First-principles data

* reaction Ni(Me-amd)2* → Ni(Me-amd)* + Me-amd* on Al/Ni-terminated NiAl(110) precovered with 11.0 H per nm², 1.64 nm² cell, Me-amd: N,N'-dimethylacetamidinate: harmonic transition-state theory on rev-vdW-DF2 (remark: this method missed its lab check on clean surfaces' barriers; the barrier may be far too high, as the path may not begin at the reactant's lowest pose; may be too fast, as any rise to the separated fragments isn't counted) log10 of the forward rate constant in s⁻¹ (200 °C) 0.0, log10 of the forward rate constant in s⁻¹ (300 °C) 2.4, log10 of the forward rate constant in s⁻¹ (400 °C) 4.1, log10 of the reaction probability per collision from the gas (300 °C, if the layer doesn't block it) 0.0
* the reaction Ru(acac)2(CO)2* → Ru(acac)(CO)2* + acac* on Ru(10-15) precovered with 5.9 Si per nm², 1.69 nm² cell, acac: acetylacetonate: harmonic transition-state theory on optB88-vdW//rev-vdW-DF2 (remark: the same calculation in rev-vdW-DF2 missed its lab check on clean surfaces' barriers; DFT didn't follow the whole path; may be too fast, as any rise to the separated fragments isn't counted) log10 of the forward rate constant in s⁻¹ (200 °C) 5.3, log10 of the forward rate constant in s⁻¹ (300 °C) 6.7, log10 of the forward rate constant in s⁻¹ (400 °C) 7.7, log10 of the reaction probability per collision from the gas (300 °C) 0.0
* reaction Rh(EtCp)* → Rh* + (EtCp)* on Rh(211): harmonic transition-state theory on r2SCAN+rVV10//rev-vdW-DF2 (remark: the same calculation in rev-vdW-DF2 missed its lab check on barriers; an adsorbate's ring lies on the surface, and has nearly left its metal; an earlier saddle may be higher; the slab's lower magnetic state isn't used) log10 of the forward rate constant in s⁻¹ (200 °C) 6.2, log10 of the forward rate constant in s⁻¹ (300 °C) 7.3, log10 of the forward rate constant in s⁻¹ (400 °C) 8.1
* Rh(CH₂CHCH₂)(CO)₂* dissociation to Rh(CH₂CCH₂)(CO)₂* + H* on the Si-terminated (011) surface of MnP-type RhSi, axes ordered b < a < c, with a precoverage of 12.6 Si per nm², 1.58 nm² surface supercell: harmonic transition-state theory on RPBE//rev-vdW-DF2 (remark: an adsorbed state may be short-lived; the barrier may be too high, as the path starts above the reactants' lowest state; the search may have missed a lower arrangement of the layer; may be too fast, as any rise to the separated fragments isn't counted) log10 of the forward rate constant in s⁻¹ (200 °C) -7.4, log10 of the forward rate constant in s⁻¹ (300 °C) -3.8, log10 of the forward rate constant in s⁻¹ (400 °C) -1.2
* elementary step Mo((CH₃)₃CN)2Cl₂* → Mo((CH₃)₃CN)Cl₂* + (CH₃)₃CN* on an Cl-precovered (6.8 nm⁻²) Mo(110) slab, 1.75 nm² surface supercell: harmonic transition-state theory on RPBE//rev-vdW-DF2 (remark: a ligand has nearly left the adsorbed molecule; may be too fast, as any rise to the separated fragments isn't counted; the reactant is unbound in this method, so this means little) log10 of the forward rate constant in s⁻¹ (200 °C) 1.7, log10 of the forward rate constant in s⁻¹ (300 °C) 3.6, log10 of the forward rate constant in s⁻¹ (400 °C) 4.9
* dissociation of adsorbed CH₃C(CH₂)O into adsorbed CH₃C(CH)O and H on Pt(111): harmonic transition-state theory on rev-vdW-DF2 (remark: this method missed its lab check on barriers) log10 of the forward rate constant in s⁻¹ (200 °C) 8.1, log10 of the forward rate constant in s⁻¹ (300 °C) 9.0, log10 of the forward rate constant in s⁻¹ (400 °C) 9.6, log10 of the backward rate constant in s⁻¹ (300 °C, per site at unit coverages) 6.6
* the reaction CH3CH(CH3)NCHCNCH(CH3)CH3* → CH3CH(CH3)NCHCNC(CH3)CH3* + H* on Co/Si-terminated CoSi2(110): harmonic transition-state theory on RPBE//rev-vdW-DF2 log10 of the forward rate constant in s⁻¹ (200 °C) 0.6, log10 of the forward rate constant in s⁻¹ (300 °C) 2.7, log10 of the forward rate constant in s⁻¹ (400 °C) 4.2, log10 of the backward rate constant in s⁻¹ (300 °C, per site at unit coverages) 8.0
* the reaction Ir(C2H4)2(Cp)* → Ir(cyclo[CCHCHCHCH])(C2H4)2* + H* on Ir(111) precovered with 5.6 CO per nm², 1.61 nm² cell: harmonic transition-state theory on RPBE//rev-vdW-DF2 (remark: may be too fast, as any rise to the separated fragments isn't counted; the reactant is unbound in this method, so this means little) log10 of the forward rate constant in s⁻¹ (200 °C) 7.5, log10 of the forward rate constant in s⁻¹ (300 °C) 8.5, log10 of the forward rate constant in s⁻¹ (400 °C) 9.2
* reaction RuO₄* → RuO₃* + O* on Ru/Si-terminated CsCl-type RuSi(110) precovered with 6.2 Cl per nm², 0.97 nm² surface supercell: harmonic transition-state theory on optB88-vdW//rev-vdW-DF2 (remark: the same calculation in rev-vdW-DF2 missed its lab check on clean surfaces' barriers; the surface itself rearranges; the layer rearranges into a higher form than its reference, and a lower one may exist; the saddle has no imaginary mode on a rigid slab; the search may have missed a lower arrangement of the layer; may be too fast, as any rise to the separated fragments isn't counted) log10 of the forward rate constant in s⁻¹ (200 °C) 12.5, log10 of the forward rate constant in s⁻¹ (300 °C) 12.6, log10 of the forward rate constant in s⁻¹ (400 °C) 12.7
* the reaction TiCpCl3* → Ti(cyclo[CCHCHCHCH])Cl3* + H* on Al-terminated γ-TiAl(110) precovered with 7.3 CH3 per nm², 1.37 nm² cell: harmonic transition-state theory on rev-vdW-DF2 (remark: this method missed its lab check on clean surfaces' barriers; the surface itself rearranges; the layer rearranges into a lower form than its reference; the barrier may be too high, as the path starts above the reactants' lowest state; counts from the reactant's rearranged layer; the top may be too high, as its layer is in a higher form than the reactant's; a lower path, on which other bonds change too, may exist; may be too fast, as any rise to the separated fragments isn't counted) log10 of the forward rate constant in s⁻¹ (200 °C) -14.2, log10 of the forward rate constant in s⁻¹ (300 °C) -9.6, log10 of the forward rate constant in s⁻¹ (400 °C) -6.4
* reaction Al(CH3CH(CH2)CH3)2(N(CH3)2)* → Al(CH3CH(CH2)CH3)2* + N(CH3)2* on Al-terminated D023-ZrAl3(110): harmonic transition-state theory on RPBE//rev-vdW-DF2 log10 of the forward rate constant in s⁻¹ (200 °C) 7.9, log10 of the forward rate constant in s⁻¹ (300 °C) 8.7, log10 of the forward rate constant in s⁻¹ (400 °C) 9.4, log10 of the backward rate constant in s⁻¹ (300 °C, per site at unit coverages) 4.4, log10 of the reaction probability per collision from the gas (300 °C) -7.9
* the reaction AlH2(Cp)* → AlH(Cp)* + H* on Al/Cu-terminated θ-CuAl2(101): harmonic transition-state theory on RPBE//rev-vdW-DF2 (remark: an earlier saddle may be higher) log10 of the forward rate constant in s⁻¹ (200 °C) 13.0, log10 of the forward rate constant in s⁻¹ (300 °C) 13.1, log10 of the forward rate constant in s⁻¹ (400 °C) 13.1, log10 of the backward rate constant in s⁻¹ (300 °C, per site at unit coverages) 7.8, log10 of the reaction probability per collision from the gas (300 °C) -0.3
* the reaction MoI3* → MoI2* + I* on Si-terminated Mo5Si3(110): harmonic transition-state theory on RPBE//rev-vdW-DF2 (remark: close to its periodic image, so may depend on the cell's size; the barrier may be too low, as DFT didn't follow the whole path) log10 of the forward rate constant in s⁻¹ (200 °C) 8.1, log10 of the forward rate constant in s⁻¹ (300 °C) 8.8, log10 of the forward rate constant in s⁻¹ (400 °C) 9.3, log10 of the backward rate constant in s⁻¹ (300 °C, per site at unit coverages) 5.9
* reaction cyclo[CCHCHCHCH]* → CHCHCHCHC* on Si-terminated hexagonal MoSi2(10-11): harmonic transition-state theory on r2SCAN+rVV10//rev-vdW-DF2 (remark: the same calculation in rev-vdW-DF2 missed its lab check on barriers) log10 of the forward rate constant in s⁻¹ (200 °C) -0.4, log10 of the forward rate constant in s⁻¹ (300 °C) 1.9, log10 of the forward rate constant in s⁻¹ (400 °C) 3.5, log10 of the backward rate constant in s⁻¹ (300 °C) -0.4
* the reaction Al(CH3CH(CH2)CH3)* → Al* + CH3CH(CH2)CH3* on Al-terminated Ni2Al3(10-11): harmonic transition-state theory on rev-vdW-DF2 (remark: this method missed its lab check on barriers) log10 of the forward rate constant in s⁻¹ (200 °C) 3.9, log10 of the forward rate constant in s⁻¹ (300 °C) 5.4, log10 of the forward rate constant in s⁻¹ (400 °C) 6.6, log10 of the backward rate constant in s⁻¹ (300 °C, per site at unit coverages) 3.1
* dissociation of SiH₃Cl* into SiH₃* and Cl* on the Si-terminated (112) surface of tetragonal WSi₂ precovered with 14.5 Si/nm², 1.24 nm² surface supercell: harmonic transition-state theory on optB88-vdW//rev-vdW-DF2 (remark: the same calculation in rev-vdW-DF2 missed its lab check on clean surfaces' barriers; the surface itself rearranges; the layer rearranges into a lower form than its reference; an adsorbed state may be short-lived; the search may have missed a lower arrangement of the layer) log10 of the forward rate constant in s⁻¹ (200 °C) 5.6, log10 of the forward rate constant in s⁻¹ (300 °C) 6.6, log10 of the forward rate constant in s⁻¹ (400 °C) 7.4
* SiH₄* + Br* → SiH₃* + HBr* on Mo₃Si(110) (Si termination, precovered with 7.4 Br per nm²), 1.35 nm² surface supercell: harmonic transition-state theory on rev-vdW-DF2 (remark: this method missed its lab check on clean surfaces' barriers; the barrier may be too high, as the path starts above the reactants' lowest state; the layer rearranges into a higher form than its reference, and a lower one may exist; only an estimate, as no saddle converged) log10 of the forward rate constant in s⁻¹ (200 °C, per site at unit coverages) -23.0, log10 of the forward rate constant in s⁻¹ (300 °C, per site at unit coverages) -17.2, log10 of the forward rate constant in s⁻¹ (400 °C, per site at unit coverages) -13.0
* dissociation of adsorbed TaCl₅ into adsorbed TaCl₄ and adsorbed Cl on the Al-terminated (110) surface of Al₃Ta precovered with 7.2 Cl per nm², 1.4 nm² surface supercell: harmonic transition-state theory on optB88-vdW//rev-vdW-DF2 (remark: the same calculation in rev-vdW-DF2 missed its lab check on clean surfaces' barriers; the surface itself rearranges; the layer rearranges into a lower form than its reference; the barrier may be far too high, as the path may not begin at the reactant's lowest pose; counts from the reactant's rearranged layer; may include a further rebuilding of the surface; DFT didn't follow the whole path; may be too fast, as any rise to the separated fragments isn't counted) log10 of the forward rate constant in s⁻¹ (200 °C) -1.6, log10 of the forward rate constant in s⁻¹ (300 °C) 0.8, log10 of the forward rate constant in s⁻¹ (400 °C) 2.4
* reaction Ru(C6H6)(chd)* → Ru(cyclo[CH2CHCHCHCHCH])(C6H6)* + H* on Al/Ru-terminated RuAl(110), chd: 1,3-cyclohexadiene: harmonic transition-state theory on optB88-vdW//rev-vdW-DF2 (remark: the same calculation in rev-vdW-DF2 missed its lab check on barriers; the barrier may be too low, as DFT didn't follow the whole path) log10 of the forward rate constant in s⁻¹ (200 °C) 7.8, log10 of the forward rate constant in s⁻¹ (300 °C) 8.7, log10 of the forward rate constant in s⁻¹ (400 °C) 9.2, log10 of the reaction probability per collision from the gas (300 °C) -0.1
* CH₃C(CH₂)N(ads) → CH₂C(CH₂)N(ads) + H(ads) on Al/Cu-terminated η2-CuAl(001) in the b < c < a axis setting: harmonic transition-state theory on rev-vdW-DF2 (remark: this method missed its lab check on barriers; the barrier may be too low, as DFT didn't follow the whole path) log10 of the forward rate constant in s⁻¹ (200 °C) 2.1, log10 of the forward rate constant in s⁻¹ (300 °C) 3.9, log10 of the forward rate constant in s⁻¹ (400 °C) 5.2, log10 of the backward rate constant in s⁻¹ (300 °C, per site at unit coverages) 5.3
* Ti(CH₃)Cl₃(ads) → TiCl₃(ads) + CH₃(ads) on Al₃Ti(110) with Al termination: harmonic transition-state theory on RPBE//rev-vdW-DF2 (remark: the program warned about an electronic state) log10 of the forward rate constant in s⁻¹ (200 °C) 8.7, log10 of the forward rate constant in s⁻¹ (300 °C) 9.6, log10 of the forward rate constant in s⁻¹ (400 °C) 10.3, log10 of the backward rate constant in s⁻¹ (300 °C, per site at unit coverages) 8.7, log10 of the reaction probability per collision from the gas (300 °C) -1.6
* surface step H₂* → 2 H* over mixed Al/Ir-terminated IrAl(110) carrying 2.9 N(CH₃)₂ per nm², 1.02 nm² surface supercell: harmonic transition-state theory on r2SCAN+rVV10//rev-vdW-DF2 (remark: the same calculation in rev-vdW-DF2 missed its lab check on clean surfaces' barriers; the saddle is mainly another motion than the bond's breaking) log10 of the forward rate constant in s⁻¹ (200 °C) 10.6, log10 of the forward rate constant in s⁻¹ (300 °C) 10.8, log10 of the forward rate constant in s⁻¹ (400 °C) 11.0, log10 of the backward rate constant in s⁻¹ (300 °C, per site at unit coverages) -1.9, log10 of the reaction probability per collision from the gas (300 °C, if the layer doesn't block it) -1.1
* the reaction SiH2Cl2* → SiH2Cl* + Cl* on Co/Si-terminated CoSi(100) precovered with 3.2 Me-amd per nm², 1.56 nm² cell, Me-amd: N,N'-dimethylacetamidinate: harmonic transition-state theory on optB88-vdW//rev-vdW-DF2 (remark: the same calculation in rev-vdW-DF2 missed its lab check on clean surfaces' barriers; it may split as it lands; the layer has a lower arrangement that the search missed) log10 of the forward rate constant in s⁻¹ (200 °C) 5.7, log10 of the forward rate constant in s⁻¹ (300 °C) 6.6, log10 of the forward rate constant in s⁻¹ (400 °C) 7.1
* elementary step SiH₃Cl* → SiH₂Cl* + H* on NiSi(111) (Ni/Si termination, PF₃ precoverage 2.6 nm⁻²), 1.16 nm² surface supercell: harmonic transition-state theory on r2SCAN+rVV10//rev-vdW-DF2 (remark: the same calculation in rev-vdW-DF2 missed its lab check on clean surfaces' barriers; an adsorbed state may be short-lived) log10 of the forward rate constant in s⁻¹ (200 °C) 7.5, log10 of the forward rate constant in s⁻¹ (300 °C) 8.3, log10 of the forward rate constant in s⁻¹ (400 °C) 8.9